Relaxed structures from a DFT study of a Si dangling bond (backed by three Si) near the interface of HfSiO4 on Si(001)

They can include metastable forms and reference structures, such as a clean host or a free molecule. Learned potentials proposed many of the starting structures, and made any amorphous part.

A reaction's end (FH5Hf19O89Si123), relaxed in r2SCAN:
237
Lattice="10.8885 0 0 0 10.8885 0 -1.2979 0.0441 32.6726" pbc="T T T"
O 1.171 3.928 0.089
O 3.581 6.826 0.08
O 9.375 1.57 0.218
Si 0.224 5.224 0.462
Si 4.811 5.78 0.457
Si 5.56 10.209 0.477
Si 8.1 2.507 0.627
Si 10.368 0.371 0.703
Si 2.526 7.924 0.734
Si 7.393 8.644 0.655
Si 2.265 2.887 0.756
Si 6.461 1.226 1.738
Si 9.288 4.202 1.744
Si 6.434 6.864 1.833
Si 3.831 4.152 1.909
Si 3.793 9.522 1.883
Si 9.174 9.585 1.868
Si 1.056 1.407 2.068
Si 1.078 6.726 2.063
Si 5.19 2.683 3.143
Si 7.872 5.495 3.122
Si 10.538 8.185 3.22
Si 7.831 0.029 3.27
Si 10.562 2.849 3.28
Si 5.103 8.156 3.298
Si 2.457 10.887 3.268
Si 2.488 5.432 3.387
Si 6.549 4.081 4.511
Si 3.809 1.394 4.587
Si 9.209 1.425 4.595
Si 9.179 6.832 4.577
Si 1.06 9.524 4.584
Si 6.486 9.539 4.627
Si 1.062 4.101 4.683
Si 3.803 6.826 4.707
Si 10.594 0.037 5.922
Si 5.203 5.428 5.95
Si 5.139 0.03 5.972
Si 2.433 2.716 5.984
Si 7.867 2.765 5.96
Si 10.565 5.494 5.963
Si 2.408 8.197 5.997
Si 7.85 8.178 5.974
Si 1.062 1.36 7.338
Si 6.51 1.395 7.314
Si 3.807 4.097 7.307
Si 9.227 4.118 7.335
Si 1.04 6.836 7.33
Si 3.777 9.563 7.348
Si 9.236 9.56 7.291
Si 6.516 6.803 7.351
Si 2.431 5.469 8.648
Si 2.419 0.021 8.72
Si 7.872 0.02 8.653
Si -0.296 2.744 8.687
Si 5.16 2.752 8.674
Si 7.88 5.461 8.722
Si -0.306 8.208 8.673
Si 5.141 8.181 8.695
Si 3.814 1.402 10.037
Si 9.206 1.376 10.032
Si 1.093 4.115 10.027
Si 3.76 6.82 10.048
Si 6.53 9.55 10.04
Si 6.498 4.096 10.07
Si 9.241 6.854 10.051
Si 1.052 9.53 10.062
Si 5.174 0.039 11.388
Si 7.839 2.705 11.422
Si 2.484 2.784 11.388
Si -0.263 5.492 11.374
Si 5.13 5.476 11.411
Si 2.409 8.17 11.434
Si 7.876 8.193 11.427
Si -0.328 10.898 11.381
Si 1.094 1.382 12.633
Si 9.236 4.12 12.665
Si 3.82 9.56 12.722
Si 6.479 1.359 12.85
Si 3.82 4.126 12.83
Si 1.058 6.81 12.829
Si 6.485 6.834 12.77
Si 9.222 9.562 12.805
Si -0.238 2.761 13.929
Si 2.432 0.045 14.007
Si 7.845 5.406 14.047
Si 5.16 8.251 14.145
Si 5.144 2.751 14.243
Si 2.459 5.481 14.207
Si -0.33 8.18 14.171
Si 7.841 10.87 14.215
Si 9.311 1.456 15.297
Si 1.046 4.042 15.419
Si 9.079 6.828 15.437
Si 1.143 9.572 15.408
Si 3.659 1.384 15.507
Si 6.594 4.08 15.58
Si 3.849 6.877 15.553
Si 6.514 9.5 15.689
Si -0.135 0.205 16.613
Si -0.506 5.307 16.587
Si 5.615 5.881 16.719
Si 8.35 2.975 16.795
Si 2.73 8.533 16.823
Si 4.89 10.797 16.826
Si 2.008 2.453 16.886
Si 7.313 7.549 16.89
O 9.354 4.208 17.256
O 0.894 1.284 17.383
O 3.841 9.647 17.532
H 9.972 10.346 17.629
O 0.319 6.184 17.676
O 5.351 0.827 18.111
O 8.193 2.047 18.099
H 5.242 5.527 18.11
O 2.067 8.213 18.287
O 2.377 2.994 18.367
O 7.62 7.543 18.505
Hf 0.575 7.17 19.314
O 3.145 0.65 19.62
Si 4.777 1.007 19.608
O -0.32 0.458 19.835
O 9.905 8.569 19.771
Hf 8.832 1.729 19.95
Hf 3.187 9.421 19.883
Hf 1.51 2.106 19.97
O 9.803 5.891 20.008
O -0.124 3.268 20.142
O 4.148 7.739 20.088
O 5.085 2.453 20.234
O 7.508 0.39 20.299
O 4.329 5.053 20.252
O 1.939 6.256 20.327
O 1.264 9.223 20.343
O 8.313 3.643 20.446
Hf 8.235 7.295 20.365
Si -0.237 9.85 20.505
O 5.197 10.544 20.471
Si 9.704 4.393 20.719
Si 3.511 6.376 20.735
Si 4.234 3.625 21.009
O 2.693 3.176 21.088
O 7.593 8.993 21.273
Si 6.617 10.369 21.439
O 7.038 6.232 21.661
O 1.382 0.957 21.879
O 3.167 9.768 22.049
O 9.331 1.672 22.1
O -0.634 9.913 22.067
O 9.949 4.734 22.295
O 3.618 6.578 22.315
O 9.289 7.366 22.35
O 4.894 3.889 22.502
O 5.733 9.253 22.608
Si 2.665 0.304 22.705
O 6.911 0.578 22.65
O 3.83 1.365 22.913
Si 8.017 1.679 23.115
Si 9.655 6.038 23.223
Hf 7.34 8.007 23.194
Hf -0.183 0.409 23.303
Hf 6.544 5.046 23.331
Hf 4.127 8.201 23.321
O 7.333 3.118 23.369
O 5.73 6.973 23.903
O 2.076 7.999 24.013
O 8.244 5.904 24.058
O 1.85 10.91 24.094
Hf 4.565 2.689 24.199
O 0.042 6.184 24.181
O 8.905 1.004 24.343
O 7.838 9.144 24.661
Si 1.341 6.823 24.877
O -0.23 10.027 24.943
O 5.666 1.304 25.009
O 5.616 4.388 25.172
O 2.445 5.674 25.209
O 3.968 9.223 25.163
O 3.006 3.121 25.334
Hf 1.746 9.438 25.706
Hf 8.868 10.328 25.777
Si 2.531 4.402 26.209
O 0.963 7.687 26.194
Si 5.916 1.102 26.57
Si 4.531 9.27 26.689
O 7.466 0.711 26.889
O -1.015 1.205 26.917
O 1.072 4.294 26.935
O 5.639 8.148 27.053
O 5.088 10.724 27.084
Hf 5.704 4.429 27.218
O 1.239 10.65 27.199
O 5.621 2.498 27.294
O 3.59 4.625 27.449
O 9.002 9.186 27.389
O 3.159 9.104 27.519
O 7.626 4.731 27.73
Si 0.24 0.793 27.798
O 1.158 2.028 28.392
Hf 8.457 1.161 28.616
Si 5.794 7.674 28.625
O 5.176 6.171 28.682
Hf 0.616 4.107 28.782
O 9.579 3.218 28.86
Si 8.486 8.904 28.883
Si 8.653 4.614 28.976
O 7.382 7.712 28.974
O 3.551 0.838 29.088
O -0.914 5.619 29.052
O -0.572 0.314 29.153
O 7.879 10.308 29.423
O 5.264 3.818 29.536
Si 2.32 1.698 29.589
O 1.626 5.721 29.649
O 4.914 8.64 29.559
Hf 3.293 9.763 29.642
O 7.204 2.104 29.724
Hf 3.69 5.051 29.725
O -1.1 8.517 29.824
O 2.42 3.309 29.909
O 1.571 8.758 29.898
O 7.741 4.559 30.323
Si 6.567 3.404 30.415
Hf 0.173 7.02 30.401
O 1.569 0.659 30.597
Hf 0.168 10.106 30.74
H 7.1 10.634 30.928
H 5.597 10.626 31.094
O 3.971 5.389 31.612
O 3.775 10.19 31.582
O 6.403 10.849 31.576
O -0.939 6.095 31.726
O 6.132 3.18 31.941
F 6.579 8.072 31.914
O -1.089 10.804 32.021
O 0.399 8.443 32.06
H 1.662 2.235 32.326

A reaction's end (FH5Hf19O89Si123), relaxed in r2SCAN:
237
Lattice="10.8885 0 0 0 10.8885 0 -1.2979 0.0441 32.6726" pbc="T T T"
O 9.245 1.434 0.141
O 1.205 3.941 0.072
O 3.59 6.838 0.069
Si 0.232 5.221 0.448
Si 4.829 5.8 0.432
Si 5.59 10.31 0.482
Si 8.107 2.518 0.619
Si 10.359 0.367 0.691
Si 2.538 7.936 0.724
Si 7.39 8.746 0.7
Si 2.283 2.897 0.758
Si 9.325 4.193 1.731
Si 6.472 1.289 1.776
Si 6.444 6.904 1.806
Si 3.843 4.179 1.903
Si 3.81 9.555 1.859
Si 9.199 9.604 1.909
Si 1.084 6.74 2.05
Si 1.036 1.435 2.057
Si 7.884 5.508 3.084
Si 2.449 0.017 3.244
Si 5.184 2.724 3.163
Si 10.554 8.187 3.234
Si 7.84 0.057 3.288
Si 10.562 2.86 3.296
Si 5.105 8.177 3.284
Si 2.49 5.45 3.38
Si 6.56 4.117 4.507
Si 3.799 1.409 4.58
Si 9.214 1.444 4.616
Si 9.18 6.832 4.57
Si 1.069 9.542 4.583
Si 6.485 9.556 4.624
Si 1.069 4.119 4.685
Si 3.804 6.849 4.699
Si 10.6 0.048 5.928
Si 5.206 5.454 5.945
Si 5.136 0.047 5.966
Si 2.434 2.731 5.986
Si 7.867 2.792 5.963
Si 10.568 5.507 5.964
Si 2.413 8.215 5.997
Si 7.852 8.188 5.965
Si 1.065 1.375 7.341
Si 6.508 1.414 7.308
Si 3.813 4.114 7.302
Si 9.231 4.135 7.341
Si 1.041 6.854 7.328
Si 3.78 9.58 7.348
Si 9.237 9.568 7.288
Si 6.519 6.821 7.351
Si 7.871 0.034 8.645
Si 2.433 5.483 8.644
Si 2.421 0.035 8.722
Si -0.295 2.758 8.69
Si 5.161 2.768 8.673
Si 7.881 5.478 8.723
Si -0.305 8.22 8.674
Si 5.143 8.198 8.696
Si 3.815 1.417 10.037
Si 9.205 1.387 10.03
Si 1.096 4.129 10.026
Si 3.761 6.833 10.046
Si 6.532 9.566 10.039
Si 6.5 4.11 10.07
Si 9.242 6.868 10.053
Si 1.052 9.543 10.062
Si -0.329 0.021 11.381
Si 5.175 0.053 11.388
Si 7.839 2.716 11.421
Si 2.484 2.796 11.389
Si -0.262 5.504 11.374
Si 5.13 5.487 11.41
Si 2.41 8.181 11.434
Si 7.877 8.207 11.427
Si 1.094 1.393 12.632
Si 9.238 4.13 12.665
Si 3.821 9.572 12.721
Si 6.479 1.37 12.85
Si 3.82 4.136 12.831
Si 1.059 6.82 12.828
Si 6.485 6.846 12.768
Si 9.222 9.573 12.806
Si -0.239 2.77 13.93
Si 2.431 0.055 14.006
Si 7.844 5.415 14.046
Si 5.159 8.26 14.143
Si 5.144 2.76 14.244
Si 2.458 5.489 14.207
Si -0.331 8.189 14.17
Si 7.84 10.879 14.215
Si 9.31 1.464 15.298
Si 1.046 4.049 15.421
Si 9.079 6.835 15.436
Si 1.142 9.581 15.407
Si 3.659 1.392 15.508
Si 6.594 4.088 15.58
Si 3.848 6.885 15.551
Si 6.514 9.507 15.688
Si -0.136 0.211 16.613
Si -0.508 5.313 16.586
Si 5.614 5.889 16.718
Si 8.349 2.981 16.797
Si 2.727 8.538 16.822
Si 4.889 10.8 16.825
Si 2.007 2.458 16.889
Si 7.312 7.556 16.89
O 9.352 4.216 17.256
O 0.892 1.29 17.385
O 3.84 9.651 17.529
H 9.97 10.352 17.628
O 0.316 6.191 17.675
O 5.35 0.827 18.111
O 8.193 2.053 18.101
H 5.24 5.535 18.109
O 2.063 8.218 18.286
O 2.376 2.997 18.37
O 7.619 7.546 18.505
Hf 0.572 7.174 19.315
O 3.141 0.649 19.619
Si 4.774 1.005 19.607
O -0.324 0.459 19.836
O 9.9 8.57 19.772
Hf 3.184 9.42 19.885
Hf 8.827 1.73 19.954
Hf 1.506 2.104 19.97
O 9.801 5.892 20.008
O -0.127 3.267 20.143
O 4.147 7.738 20.078
O 5.082 2.452 20.23
O 4.324 5.051 20.246
O 7.502 0.391 20.3
O 1.937 6.258 20.324
O 1.259 9.223 20.343
Hf 8.232 7.295 20.365
O 8.311 3.644 20.452
Si -0.241 9.85 20.506
O 5.192 10.542 20.472
Si 9.703 4.394 20.721
Si 3.51 6.377 20.727
Si 4.23 3.624 21.004
O 2.69 3.173 21.089
O 7.586 8.992 21.274
Si 6.612 10.368 21.44
O 7.033 6.231 21.658
O 1.379 0.953 21.881
O 3.161 9.76 22.049
O 9.328 1.668 22.105
O -0.639 9.911 22.068
O 9.95 4.735 22.296
O 3.621 6.581 22.308
O 9.285 7.365 22.351
O 4.893 3.886 22.495
O 5.725 9.25 22.612
Si 2.661 0.298 22.706
O 6.909 0.572 22.652
O 3.834 1.351 22.909
Si 8.014 1.672 23.122
Si 9.651 6.038 23.225
Hf 7.334 8.006 23.196
Hf -0.187 0.404 23.306
Hf 6.542 5.044 23.325
Hf 4.121 8.195 23.327
O 7.327 3.112 23.368
O 5.725 6.969 23.906
O 2.067 7.989 24.009
O 8.238 5.901 24.055
O 1.847 10.905 24.095
Hf 4.58 2.677 24.188
O 0.033 6.182 24.19
O 8.903 0.996 24.349
O 7.834 9.14 24.661
Si 1.342 6.811 24.877
O -0.231 10.015 24.945
O 5.69 1.302 25.003
O 5.615 4.384 25.16
O 2.443 5.657 25.2
O 3.944 9.205 25.182
O 3.017 3.105 25.317
Hf 1.729 9.432 25.707
Hf 8.866 10.316 25.79
Si 2.534 4.381 26.196
O 0.976 7.672 26.202
Si 5.919 1.097 26.567
Si 4.526 9.273 26.698
O 7.452 0.669 26.91
O -1.037 1.151 26.942
O 1.075 4.259 26.918
O 5.671 8.18 27.051
O 5.053 10.741 27.069
Hf 5.715 4.42 27.202
O 1.229 10.616 27.22
O 5.633 2.493 27.29
O 3.591 4.604 27.437
O 9.009 9.158 27.388
O 3.194 9.08 27.578
O 7.639 4.718 27.695
Si 0.225 0.759 27.82
O 1.149 1.999 28.397
O 5.182 6.157 28.63
Si 5.827 7.646 28.594
Hf 8.418 1.08 28.669
O 9.585 3.186 28.836
Hf 0.614 4.082 28.765
Si 8.666 4.58 28.94
Si 8.501 8.871 28.886
O -0.905 5.592 29.033
O 7.413 7.651 28.961
O 3.557 0.837 29.069
O -0.575 0.289 29.184
O 7.852 10.241 29.443
O 5.271 3.815 29.526
Si 2.325 1.685 29.583
O 1.632 5.706 29.626
O 4.993 8.588 29.613
Hf 3.688 5.035 29.698
Hf 3.363 9.777 29.671
O 7.168 2.045 29.76
O -1.063 8.495 29.807
O 2.423 3.297 29.894
O 1.643 8.774 29.945
O 7.759 4.504 30.281
Si 6.566 3.385 30.409
Hf 0.19 6.999 30.397
O 1.602 0.649 30.612
Hf 0.2 10.091 30.749
H 5.982 8.623 31.076
O 3.964 5.405 31.582
O 3.905 10.241 31.572
O -0.929 6.08 31.706
O 6.581 8.384 31.817
O 6.117 3.167 31.936
H 6.895 6.919 31.961
O 0.389 8.421 32.055
O -1.029 10.805 32.051
H 1.688 2.226 32.345
F 7.001 6.029 32.342

A reaction's end (FH5Hf19O89Si123), relaxed in r2SCAN:
237
Lattice="10.8885 0 0 0 10.8885 0 -1.2979 0.0441 32.6726" pbc="T T T"
O 9.248 1.447 0.147
O 1.223 3.94 0.092
O 3.602 6.852 0.063
Si 4.837 5.807 0.42
Si 0.256 5.23 0.454
Si 5.565 10.345 0.481
Si 8.116 2.533 0.634
Si 10.361 0.38 0.7
Si 2.547 7.947 0.719
Si 7.39 8.819 0.718
Si 2.306 2.902 0.772
Si 9.352 4.198 1.74
Si 6.47 1.311 1.783
Si 6.48 6.916 1.752
Si 3.856 4.198 1.911
Si 3.812 9.564 1.866
Si 9.206 9.632 1.938
Si 1.092 6.758 2.05
Si 1.05 1.439 2.06
Si 7.902 5.525 3.069
Si 5.192 2.745 3.174
Si 10.563 8.2 3.241
Si 2.456 0.023 3.253
Si 7.839 0.083 3.303
Si 10.575 2.86 3.304
Si 5.133 8.179 3.259
Si 2.496 5.465 3.382
Si 6.577 4.138 4.505
Si 3.807 1.42 4.583
Si 9.224 1.457 4.628
Si 9.188 6.841 4.571
Si 1.079 9.551 4.592
Si 6.49 9.562 4.622
Si 1.079 4.127 4.686
Si 3.825 6.861 4.688
Si 10.606 0.055 5.936
Si 5.216 5.465 5.944
Si 5.142 0.054 5.966
Si 2.442 2.739 5.989
Si 7.877 2.809 5.966
Si 10.576 5.515 5.964
Si 2.43 8.222 5.994
Si 7.859 8.197 5.965
Si 1.072 1.384 7.345
Si 6.517 1.423 7.305
Si 3.823 4.123 7.302
Si 9.241 4.146 7.346
Si 1.055 6.86 7.324
Si 9.245 9.574 7.291
Si 6.527 6.831 7.352
Si 3.788 9.589 7.351
Si 7.878 0.041 8.646
Si 2.441 5.489 8.644
Si 2.428 0.041 8.724
Si -0.288 2.764 8.693
Si 5.169 2.773 8.673
Si 7.887 5.486 8.726
Si -0.295 8.224 8.672
Si 5.15 8.205 8.698
Si 3.822 1.423 10.037
Si 9.211 1.392 10.031
Si 1.104 4.135 10.027
Si 3.768 6.838 10.046
Si 6.539 9.572 10.04
Si 6.507 4.115 10.07
Si 9.251 6.874 10.053
Si 1.059 9.548 10.063
Si -0.324 0.024 11.381
Si 5.18 0.057 11.389
Si 7.844 2.72 11.422
Si 2.49 2.8 11.389
Si -0.257 5.507 11.375
Si 5.135 5.49 11.41
Si 2.415 8.185 11.434
Si 7.883 8.211 11.427
Si 1.099 1.396 12.633
Si 9.243 4.132 12.665
Si 3.826 9.575 12.721
Si 3.825 4.139 12.832
Si 1.064 6.822 12.829
Si 6.49 6.848 12.767
Si 9.227 9.576 12.807
Si 6.483 1.373 12.851
Si -0.235 2.771 13.931
Si 2.434 0.056 14.007
Si 7.847 5.415 14.045
Si 5.163 8.261 14.142
Si 5.146 2.761 14.245
Si 2.461 5.489 14.207
Si -0.327 8.19 14.17
Si 7.844 10.881 14.216
Si 9.314 1.464 15.298
Si 1.05 4.047 15.422
Si 9.082 6.835 15.434
Si 1.146 9.58 15.408
Si 3.661 1.391 15.51
Si 3.851 6.884 15.549
Si 6.598 4.088 15.58
Si 6.517 9.507 15.687
Si -0.135 0.209 16.614
Si -0.506 5.312 16.584
Si 5.617 5.888 16.716
Si 8.352 2.979 16.8
Si 2.73 8.534 16.823
Si 4.89 10.796 16.825
Si 2.009 2.456 16.892
Si 7.315 7.555 16.887
O 9.354 4.215 17.257
O 0.892 1.288 17.387
O 3.843 9.645 17.527
H 9.97 10.348 17.625
O 0.317 6.192 17.671
O 5.351 0.821 18.112
O 8.197 2.05 18.103
H 5.242 5.537 18.108
O 2.067 8.212 18.286
O 2.377 2.99 18.375
O 7.62 7.541 18.501
Hf 0.572 7.169 19.314
O 3.138 0.638 19.617
Si 4.771 0.995 19.607
O -0.327 0.449 19.838
O 9.899 8.561 19.771
Hf 3.184 9.41 19.889
Hf 8.825 1.721 19.958
Hf 1.503 2.091 19.972
O 9.802 5.881 20.004
O -0.13 3.255 20.141
O 4.145 7.726 20.084
O 5.078 2.442 20.23
O 4.319 5.039 20.244
O 7.498 0.381 20.3
O 1.933 6.248 20.323
O 1.257 9.213 20.342
Hf 8.231 7.284 20.362
O 8.309 3.636 20.454
Si -0.244 9.84 20.508
O 5.188 10.53 20.47
Si 9.703 4.385 20.719
Si 3.505 6.364 20.73
Si 4.225 3.613 21.003
O 2.685 3.162 21.091
O 7.585 8.98 21.27
Si 6.609 10.354 21.438
O 7.032 6.217 21.652
O 1.375 0.939 21.884
O 3.158 9.748 22.05
O 9.322 1.655 22.108
O -0.641 9.898 22.069
O 9.954 4.725 22.293
O 3.613 6.564 22.311
O 9.282 7.352 22.347
O 4.89 3.873 22.493
O 5.723 9.233 22.605
Si 2.656 0.285 22.709
O 6.903 0.556 22.653
O 3.829 1.34 22.903
Si 8.009 1.654 23.124
Si 9.649 6.027 23.221
Hf 7.331 7.991 23.191
Hf -0.19 0.386 23.314
Hf 6.539 5.03 23.318
Hf 4.119 8.181 23.324
O 7.317 3.092 23.373
O 5.724 6.951 23.898
O 8.236 5.884 24.05
O 2.07 7.983 24.016
O 1.847 10.891 24.101
Hf 4.574 2.661 24.184
O 0.028 6.178 24.188
O 8.896 0.975 24.35
O 7.829 9.121 24.66
Si 1.336 6.806 24.878
O -0.236 10 24.947
O 5.662 1.274 25.008
O 5.61 4.37 25.157
O 2.434 5.647 25.195
O 3.969 9.193 25.171
O 3.009 3.095 25.311
Hf 1.747 9.418 25.722
Hf 8.862 10.293 25.79
Si 2.524 4.371 26.188
O 0.969 7.662 26.204
Si 5.906 1.074 26.57
Si 4.524 9.251 26.699
O 7.444 0.655 26.9
O -1.054 1.151 26.938
O 1.065 4.252 26.913
O 5.653 8.148 27.068
O 5.058 10.713 27.092
Hf 5.701 4.404 27.191
O 1.21 10.621 27.207
O 5.628 2.476 27.288
O 3.583 4.595 27.428
O 8.978 9.137 27.396
O 3.155 9.087 27.53
O 7.626 4.698 27.697
Si 0.211 0.761 27.811
O 1.13 2.001 28.393
O 5.197 6.116 28.64
Si 5.797 7.628 28.623
Hf 8.408 1.068 28.655
Hf 0.603 4.083 28.761
O 9.569 3.18 28.85
Si 8.657 4.572 28.931
Si 8.473 8.865 28.899
O -0.924 5.59 29.027
O 7.382 7.651 29.008
O 3.531 0.836 29.073
O -0.589 0.282 29.174
O 7.84 10.245 29.445
O 5.236 3.775 29.531
Si 2.302 1.687 29.585
O 1.631 5.714 29.596
O 4.888 8.535 29.582
Hf 3.676 5.034 29.689
Hf 3.357 9.77 29.682
O 7.158 2.027 29.761
O -1.088 8.491 29.821
O 2.4 3.303 29.889
O 1.619 8.778 29.932
O 7.724 4.496 30.278
Si 6.53 3.345 30.399
Hf 0.21 7.019 30.379
O 1.56 0.675 30.622
Hf 0.183 10.102 30.749
O 3.957 5.392 31.574
H 7.47 5.58 31.597
O 3.853 10.28 31.582
O -0.862 6.055 31.691
O 6.129 3.187 31.945
H 7.23 7.045 31.904
F 6.597 8.667 31.851
O 0.394 8.429 32.052
O -1.049 10.797 32.057
O 7.254 6.178 32.331
H 1.719 2.231 32.363

A reaction's end (FH5Hf19O89Si123), relaxed in r2SCAN:
237
Lattice="10.8885 0 0 0 10.8885 0 -1.2979 0.0441 32.6726" pbc="T T T"
O 1.176 3.927 0.082
O 3.591 6.825 0.081
O 9.31 1.504 0.182
Si 0.235 5.228 0.456
Si 4.819 5.778 0.455
Si 5.576 10.203 0.465
Si 8.096 2.506 0.625
Si 7.399 8.623 0.636
Si 10.35 0.352 0.693
Si 2.545 7.931 0.734
Si 2.265 2.886 0.76
Si 6.453 1.231 1.731
Si 9.298 4.197 1.734
Si 6.431 6.865 1.839
Si 3.829 4.154 1.909
Si 3.813 9.526 1.893
Si 9.168 9.568 1.867
Si 1.04 1.403 2.056
Si 1.086 6.733 2.057
Si 5.184 2.683 3.142
Si 7.872 5.487 3.114
Si 10.54 8.181 3.219
Si 7.826 0.023 3.26
Si 10.559 2.845 3.279
Si 5.1 8.148 3.309
Si 2.45 10.886 3.26
Si 2.487 5.434 3.386
Si 6.547 4.078 4.508
Si 3.801 1.391 4.583
Si 9.202 1.42 4.59
Si 9.179 6.825 4.573
Si 1.058 9.522 4.583
Si 6.485 9.537 4.626
Si 1.061 4.1 4.68
Si 3.799 6.822 4.715
Si 10.59 0.034 5.919
Si 5.134 0.028 5.968
Si 2.43 2.714 5.982
Si 7.864 2.762 5.958
Si 5.201 5.423 5.95
Si 10.563 5.491 5.963
Si 2.403 8.196 6
Si 7.85 8.174 5.971
Si 1.058 1.358 7.335
Si 6.506 1.392 7.311
Si 3.805 4.093 7.308
Si 9.225 4.114 7.334
Si 1.036 6.834 7.331
Si 6.515 6.801 7.349
Si 3.774 9.562 7.348
Si 9.234 9.556 7.289
Si 2.429 5.467 8.647
Si 2.416 0.019 8.719
Si 7.869 0.017 8.65
Si -0.299 2.742 8.686
Si 5.158 2.748 8.675
Si 7.878 5.459 8.721
Si -0.309 8.205 8.673
Si 5.139 8.179 8.694
Si 3.811 1.4 10.037
Si 9.203 1.373 10.03
Si 1.091 4.113 10.026
Si 3.758 6.818 10.047
Si 6.528 9.548 10.039
Si 6.496 4.094 10.069
Si 9.238 6.852 10.051
Si 1.049 9.528 10.062
Si 5.172 0.037 11.388
Si 7.837 2.703 11.422
Si 2.481 2.782 11.388
Si -0.265 5.491 11.374
Si 5.129 5.474 11.411
Si 2.408 8.168 11.434
Si 7.874 8.191 11.427
Si -0.33 10.897 11.381
Si 1.092 1.381 12.633
Si 9.234 4.119 12.665
Si 3.818 9.558 12.723
Si 6.477 1.357 12.849
Si 3.818 4.124 12.83
Si 1.057 6.808 12.829
Si 6.483 6.833 12.77
Si 9.22 9.56 12.805
Si -0.24 2.76 13.93
Si 2.43 0.044 14.007
Si 7.844 5.405 14.048
Si 5.158 8.249 14.145
Si 5.143 2.75 14.243
Si 2.458 5.48 14.207
Si -0.332 8.178 14.171
Si 7.839 10.868 14.215
Si 9.309 1.454 15.298
Si 1.044 4.041 15.42
Si 9.078 6.827 15.439
Si 1.141 9.571 15.408
Si 3.658 1.383 15.507
Si 6.592 4.079 15.58
Si 3.847 6.875 15.554
Si 6.512 9.499 15.69
Si -0.136 0.204 16.615
Si -0.508 5.306 16.589
Si 5.615 5.88 16.721
Si 8.348 2.974 16.795
Si 2.728 8.532 16.823
Si 4.889 10.796 16.828
Si 2.007 2.452 16.886
Si 7.312 7.549 16.893
O 9.352 4.207 17.257
O 0.892 1.284 17.385
O 3.839 9.647 17.534
H 9.972 10.346 17.631
O 0.316 6.182 17.68
O 5.35 0.826 18.113
O 8.191 2.047 18.1
H 5.242 5.524 18.112
O 2.065 8.213 18.288
O 2.376 2.994 18.367
O 7.619 7.545 18.508
Hf 0.574 7.171 19.316
O 3.144 0.651 19.622
Si 4.777 1.007 19.609
O -0.32 0.46 19.837
O 9.905 8.57 19.775
Hf 3.186 9.421 19.88
Hf 8.832 1.732 19.95
Hf 1.509 2.106 19.969
O 9.801 5.894 20.012
O -0.125 3.27 20.144
O 4.148 7.74 20.086
O 5.085 2.454 20.234
O 7.508 0.393 20.303
O 4.328 5.053 20.254
O 1.938 6.259 20.33
O 1.263 9.225 20.344
O 8.312 3.645 20.449
Hf 8.233 7.299 20.368
Si -0.237 9.852 20.507
O 5.198 10.545 20.474
Si 9.703 4.395 20.722
Si 3.511 6.378 20.735
Si 4.233 3.626 21.009
O 2.692 3.176 21.088
O 7.594 8.997 21.279
Si 6.617 10.373 21.443
O 7.035 6.237 21.664
O 1.383 0.958 21.88
O 3.167 9.767 22.049
O 9.332 1.675 22.103
O -0.633 9.915 22.07
O 9.947 4.736 22.299
O 3.622 6.583 22.315
O 9.288 7.369 22.355
O 4.893 3.888 22.503
O 5.735 9.258 22.615
Si 2.665 0.303 22.705
O 6.913 0.582 22.654
O 3.832 1.362 22.914
Si 8.017 1.685 23.116
Si 9.652 6.04 23.226
Hf 7.341 8.012 23.201
Hf -0.181 0.412 23.304
Hf 6.541 5.051 23.33
Hf 4.127 8.205 23.323
O 7.332 3.123 23.369
O 5.73 6.979 23.909
O 2.079 7.998 24.018
O 8.241 5.906 24.061
O 1.848 10.909 24.092
Hf 4.568 2.686 24.2
O 0.04 6.186 24.184
O 8.905 1.013 24.346
O 7.844 9.143 24.676
Si 1.339 6.824 24.881
O -0.233 10.034 24.949
O 5.667 1.3 25.016
O 5.614 4.389 25.169
O 2.442 5.673 25.213
O 3.964 9.242 25.161
O 3.005 3.12 25.328
Hf 1.747 9.44 25.708
Hf 8.867 10.347 25.779
Si 2.529 4.398 26.207
O 0.959 7.69 26.197
Si 5.914 1.108 26.579
Si 4.531 9.278 26.684
O 7.47 0.736 26.901
O -1.004 1.214 26.924
O 1.068 4.287 26.932
O 5.647 8.153 27.026
O 5.103 10.721 27.098
Hf 5.704 4.427 27.213
O 1.253 10.66 27.193
O 5.597 2.499 27.298
O 3.586 4.619 27.448
O 8.993 9.259 27.428
O 3.177 9.093 27.532
O 7.629 4.721 27.725
Si 0.25 0.792 27.803
O 1.162 2.029 28.403
Hf 8.474 1.167 28.622
O 5.192 6.156 28.64
Si 5.814 7.652 28.58
Hf 0.618 4.11 28.781
O 9.58 3.213 28.862
O 7.398 7.709 28.942
Si 8.483 8.922 28.912
Si 8.655 4.612 28.973
O -0.911 5.616 29.046
O 3.545 0.831 29.108
O -0.566 0.304 29.155
O 5.267 3.822 29.535
O 7.845 10.314 29.476
Si 2.321 1.704 29.604
O 1.631 5.728 29.64
O 4.965 8.594 29.578
O 7.212 2.111 29.714
Hf 3.691 5.049 29.719
Hf 3.337 9.762 29.675
O -1.098 8.526 29.835
O 2.428 3.318 29.909
O 1.588 8.782 29.883
O 7.743 4.561 30.32
Si 6.569 3.406 30.412
Hf 0.182 7.031 30.399
O 1.56 0.698 30.629
H 6.889 10.633 30.611
Hf 0.195 10.117 30.751
H 5.987 8.444 31.097
F 6.254 10.904 31.291
O 3.974 5.393 31.604
O 3.699 10.099 31.614
O -0.921 6.096 31.718
O 6.559 8.135 31.82
O 6.131 3.179 31.936
O -1.076 10.798 32.026
O 0.423 8.443 32.054
H 1.677 2.239 32.338
